Crystal & Symmetry & System & Method & Remark & Result \\
\hline
LaPtIn3 & I4mm & under biaxial strain of +2% in the (001) plane & DFT-PBEsol & - & softest optical mode frequency at q = 0 (negative if unstable) 28.22 cm-1 \\
Mg2SeTe & P3m1 & +6.75% shear strain between [0001] and [1-100] & DFT-PBEsol & - & softest optical mode frequency at q = 0 (negative if unstable) 44.60 cm-1; lattice thermal conductivity (κxx + κyy + κzz)/3 at 300 K 7.562 W m-1 K-1; κL (⊥ c, 300 K) 8.095 W m-1 K-1; lattice thermal conductivity in the c direction at 300 K 6.495 W m-1 K-1; isotopically pure lattice thermal conductivity κ_pure at 300 K, averaged over x, y and z 7.866 W m-1 K-1 \\
Ti5Rh3 & Im-3m & - & DFT-PBEsol & - & softest optical mode frequency at q = 0 (negative if unstable) 124.2 cm-1; λep 0.683; electron mean free path at 300 K 2.486 nm \\
PtPdIn & C2/m & +3.6% shear strain between [010] and [001] & DFT-PBEsol & - & softest optical mode frequency at q = 0 (negative if unstable) 73.59 cm-1 \\
CsYHgF6 & P312 & -1% uniaxial strain along [0001] & DFT-r2SCAN & - & softest optical mode frequency at q = 0 (negative if unstable) 48.50 cm-1; relative permittivity εr (electronic contribution, averaged over directions) 2.094; direction-averaged n(0) 1.447; optical birefringence (extraordinary minus ordinary) -0.072 \\
CCl2F2 & Fdd2 & at 3 GPa & HSE06+D3(BJ) & - & softest optical mode frequency at q = 0 (negative if unstable) 23.40 cm-1 \\
ordered Cd0.25Zn0.75S & R3m & 3 GPa & DFT-HSE06 & - & softest optical mode frequency at q = 0 (negative if unstable) 40.32 cm-1 \\
MgCu2SiTe3Se & Cm & - & HISS+SOC & - & softest optical mode frequency at q = 0 (negative if unstable) 55.65 cm-1 \\
MgCd3S3Se & P3m1 & -1.2% biaxial strain in the (0001) plane & DFT-r2SCAN & - & softest optical mode frequency at q = 0 (negative if unstable) 31.37 cm-1; relative permittivity εr (electronic contribution, averaged over directions) 5.146; direction-averaged n(0) 2.268 \\
Cs2KLa3Te6 & C2/m & with the lattice vectors of Cs2KAc3Te6 & DFT-PBEsol & - & softest optical mode frequency at q = 0 (negative if unstable) 46.29 cm-1; relative permittivity εr (electronic contribution, averaged over directions) 6.057; direction-averaged n(0) 2.461 \\
KInS & P21/m & - & DFT (LDA) & doubtful: it relaxed to a cell whose proportions differ from the given one's by over 8% & softest optical mode frequency at q = 0 (negative if unstable) 56.21 cm-1 \\
LaYBi2 & R-3m & under biaxial strain of -1% in the (10-10) plane & DFT-r2SCAN & - & softest optical mode frequency at q = 0 (negative if unstable) 84.32 cm-1 \\
LiCu3 & Pm-3m & +2.4% shear strain between [110] and [001] & DFT-r2SCAN & - & softest optical mode frequency at q = 0 (negative if unstable) 170.9 cm-1 \\
SrRh2Zn & R-3m & - & DFT-r2SCAN & - & softest optical mode frequency at q = 0 (negative if unstable) 48.72 cm-1; phonon-limited in-plane resistivity ρab at 300 K 31.01 μΩ-cm; phonon-limited electrical resistivity ρc at 300 K 134.6 μΩ-cm; λep 0.318; electron mean free path at 300 K 10.90 nm \\
In2GaAsPSb & Cm & +2.25% shear strain between [100] and [010] & DFT-r2SCAN & - & softest optical mode frequency at q = 0 (negative if unstable) 50.10 cm-1 \\
Ta2W2Cu & C2/m & with the lattice vectors of Ta2W2Mo & DFT-r2SCAN & - & softest optical mode frequency at q = 0 (negative if unstable) 68.17 cm-1 \\
MgZn2SeTeS & Cm & - & DFT-HSE06 & - & softest optical mode frequency at q = 0 (negative if unstable) 44.55 cm-1 \\
SrAuAs & P-6m2 & on the lattice of SrAuP & SevenNet-l3i5 (machine-learned potential) & - & softest optical mode frequency at q = 0 (negative if unstable) 25.09 cm-1 \\
In3Al2As2Sb3 & Imm2 & - & DFT-PBEsol & - & softest optical mode frequency at q = 0 (negative if unstable) 34.66 cm-1; lattice thermal conductivity (κxx + κyy + κzz)/3 at 300 K 8.765 W m-1 K-1; isotopically pure lattice thermal conductivity κ_pure at 300 K, averaged over x, y and z 8.808 W m-1 K-1 \\
Ca4Ga6O13 & I-43m & - & DFT-HSE06 & - & softest optical mode frequency at q = 0 (negative if unstable) 63.12 cm-1 \\
Mg2Zn2SeTe3 & P-4m2 & with the lattice vectors of Cd2Zn2SeTe3 & vdW-DF & - & softest optical mode frequency at q = 0 (negative if unstable) 47.64 cm-1 \\
CuGa2AsS2 & I-4m2 & - & DFT-r2SCAN & - & softest optical mode frequency at q = 0 (negative if unstable) 73.36 cm-1; lattice thermal conductivity (κxx + κyy + κzz)/3 at 300 K 10.45 W m-1 K-1; κL (⊥ c, 300 K) 11.66 W m-1 K-1; isotopically pure lattice thermal conductivity κ_pure at 300 K, averaged over x, y and z 10.53 W m-1 K-1 \\
ordered PdIn0.5Al0.5 & P4/mmm & - & optB88-vdW & - & softest optical mode frequency at q = 0 (negative if unstable) 73.13 cm-1 \\
Zr2MoAu & Fm-3m & under biaxial strain of +3% in the (001) plane & DFT-r2SCAN & - & softest optical mode frequency at q = 0 (negative if unstable) 112.0 cm-1 \\
TaPd5 & Cmmm & - & DFT-r2SCAN & - & softest optical mode frequency at q = 0 (negative if unstable) 100.0 cm-1 \\
beta-zirconium monosilicide & - & uniaxial strain ε = +2.4% along [010] & PET-OMat-S (machine-learned potential) & - & softest optical mode frequency at q = 0 (negative if unstable) 147.4 cm-1 \\
Ta7Mo & Cmmm & - & DFT-r2SCAN & - & softest optical mode frequency at q = 0 (negative if unstable) 94.26 cm-1 \\
Ca4TaNbN6 & C2 & - & DFT-PBEsol & - & softest optical mode frequency at q = 0 (negative if unstable) 100.4 cm-1; relative permittivity εr (electronic contribution, averaged over directions) 6.697; direction-averaged n(0) 2.588 \\
InGa5Bi6 & P3m1 & on the lattice of InGa5Sb6 & DFT-PBEsol & - & softest optical mode frequency at q = 0 (negative if unstable) 10.32 cm-1 \\
AuPdSn & F-43m & - & PET-OMAD-S (machine-learned potential) & - & softest optical mode frequency at q = 0 (negative if unstable) 110.3 cm-1 \\
Cu2GeSe3 & Cc & - & DFT-r2SCAN & - & softest optical mode frequency at q = 0 (negative if unstable) 51.25 cm-1 \\
GeSi4C & Imm2 & - & DFT-r2SCAN & - & softest optical mode frequency at q = 0 (negative if unstable) 120.9 cm-1 \\